r²SCAN predicts that Sc2BC2 (I4/mmm) has a plasma energy (a) of 2.9 eV and a plasma energy (c) of 5.2 eV.
r²SCAN gives LaCu2GaSi (P4/nmm) a plasma energy of 5.1 eV, a root mean square Fermi speed of 0.65 ×10⁶ m/s, a states of both spins at Fermi level of 0.42 per eV per atom, an electron phonon coupling lambda of 0.41, a transport electron phonon coupling of 0.42 and a phonon energy below which half of the transport coupling lies of 14 meV.
r²SCAN predicts that BaSr2Al2Sn2 (Immm) has a plasma energy of 2.2 eV, a root mean square Fermi speed of 0.45 ×10⁶ m/s, a states of both spins at Fermi level of 0.31 per eV per atom, an electron phonon coupling lambda of 0.33, a transport electron phonon coupling of 0.35 and a phonon energy below which half of the transport coupling lies of 14 meV.
r²SCAN predicts that hexagonal In5 Rh1 Y3 (P-62m) has a plasma energy of 3.1 eV, a root mean square Fermi speed of 0.54 ×10⁶ m/s, a coupling weighted logarithmic mean phonon energy of 13 meV, a coupling weighted root mean square phonon energy of 14 meV, a lambda times mean square phonon energy of 42 meV² and a phonon energy below which half of lambda lies of 13 meV.
r²SCAN gives rhombohedral Cu6 Zn1 (R-3) a plasma energy (a) of 9.3 eV and a plasma energy (c) of 9.2 eV.
r²SCAN gives LaPtIn (P-62m) a plasma energy of 3.2 eV, a root mean square Fermi speed of 0.35 ×10⁶ m/s, a states of both spins at Fermi level of 0.79 per eV per atom, an electron phonon coupling lambda of 0.59, a transport electron phonon coupling of 0.61 and a phonon energy below which half of the transport coupling lies of 9.6 meV.
PBEsol+SOC predicts that tetragonal Mg1 Ru4 Ta3 (I4/mmm) has a plasma energy of 3.4 eV, a root mean square Fermi speed of 0.36 ×10⁶ m/s, a states of both spins at Fermi level of 0.50 per eV per atom, an electron phonon coupling lambda of 0.41, a transport electron phonon coupling of 0.52 and a phonon energy below which half of the transport coupling lies of 18 meV.
r²SCAN predicts that orthorhombic Cu1 Ni1 Sc1 (Cmcm) has a plasma energy (a) of 4.7 eV, a plasma energy (b) of 3.8 eV and a plasma energy (c) of 4.5 eV.
GGA-PBEsol predicts that cubic Co4 Mg1 Tb1 (F-43m) has a plasma energy (carriers by spin, majority) of 2.4 eV, a states at Fermi level (carriers by spin, majority) of 0.12 per eV per atom, an electron phonon coupling lambda (carriers by spin, majority) of 0.10, a transport electron phonon coupling (carriers by spin, majority) of 0.11, a plasma energy (carriers by spin, minority) of 2.5 eV and a states at Fermi level (carriers by spin, minority) of 1.48 per eV per atom.
PBEsol+SOC gives TaRu3 (Pm-3m) a plasma energy of 7.7 eV, a root mean square Fermi speed of 0.57 ×10⁶ m/s, a coupling weighted logarithmic mean phonon energy of 17 meV, a coupling weighted root mean square phonon energy of 19 meV, a lambda times mean square phonon energy of 250 meV² and a phonon energy below which half of lambda lies of 18 meV.
r²SCAN predicts that trigonal C1 Nb10 Si6 (P-31m) has a plasma energy of 3.4 eV, a root mean square Fermi speed of 0.37 ×10⁶ m/s, a states of both spins at Fermi level of 0.49 per eV per atom, an electron phonon coupling lambda of 0.47, a transport electron phonon coupling of 0.47 and a phonon energy below which half of the transport coupling lies of 21 meV.
r²SCAN predicts that TiIrPtZn (I-4m2) has a plasma energy of 5.3 eV, a root mean square Fermi speed of 0.69 ×10⁶ m/s, a states of both spins at Fermi level of 0.32 per eV per atom, an electron phonon coupling lambda of 0.24, a transport electron phonon coupling of 0.25 and a phonon energy below which half of the transport coupling lies of 15 meV.
PBEsol+SOC gives hexagonal Au2 Nb1 (P6/mmm) a plasma energy of 4.7 eV, a root mean square Fermi speed of 0.70 ×10⁶ m/s, a states of both spins at Fermi level of 0.29 per eV per atom, an electron phonon coupling lambda of 0.21, a transport electron phonon coupling of 0.28 and a phonon energy below which half of the transport coupling lies of 19 meV.
r²SCAN gives orthorhombic Ge1 Ir1 (Pnma) a plasma energy (a) of 3.7 eV, a plasma energy (b) of 6.4 eV and a plasma energy (c) of 4.9 eV.
r²SCAN predicts that hexagonal Er1 In1 Pd1 (P-62m) has a plasma energy (a) of 3.0 eV and a plasma energy (c) of 5.3 eV.
r²SCAN predicts that Zr3CN2 (P-3m1) has a plasma energy (a) of 7.2 eV and a plasma energy (c) of 7.0 eV.
r²SCAN predicts that tetragonal Sc5 Se4 Si1 (I4/m) has a plasma energy of 4.1 eV, a root mean square Fermi speed of 0.51 ×10⁶ m/s, a states of both spins at Fermi level of 0.50 per eV per atom, an electron phonon coupling lambda of 0.34, a transport electron phonon coupling of 0.42 and a phonon energy below which half of the transport coupling lies of 21 meV.
PBEsol+SOC predicts that orthorhombic Ca1 Rh1 Sn2 (Cmcm) has a plasma energy of 4.0 eV, a root mean square Fermi speed of 0.60 ×10⁶ m/s, a coupling weighted logarithmic mean phonon energy of 13 meV, a coupling weighted root mean square phonon energy of 15 meV, a lambda times mean square phonon energy of 63 meV² and a phonon energy below which half of lambda lies of 13 meV.
r²SCAN gives V5B6 (Cmmm) a plasma energy of 4.2 eV, a root mean square Fermi speed of 0.42 ×10⁶ m/s, a states of both spins at Fermi level of 0.34 per eV per atom, an electron phonon coupling lambda of 0.24, a transport electron phonon coupling of 0.25 and a phonon energy below which half of the transport coupling lies of 39 meV.